diffusion of the pair of substitutional O and a vacancy on N sites along the Σ5 (310)[001] symmetric tilt grain boundary in rock-salt TiN / DFT-PBEsol (remark: not checked against measurements) / segregation energy from the same defect in bulk TiN (negative if bound) -1.04 eV